DFT (PBE) run on Cd1 S3 Zn2 (P3m1), +3% uniaxial strain along [11-20] finished: calculated min. direct gap = 1.312 eV
PBE+U run on ordered Mg0.75Zn0.25O (Pm-3m) finished: atomic volume = 9.8 A^3/atom
DFT-LDA run on HfNF (F-43m) finished: formation energy per atom = -2.75 eV/atom
rev-vdW-DF2 run on As1 B1 (P6_3/mmc), at 3 GPa finished: bulk modulus B0 = 82 GPa [observed: As1 B1 (cubic, F-43m) at ambient pressure: bulk modulus = 142 GPa (single crystal)]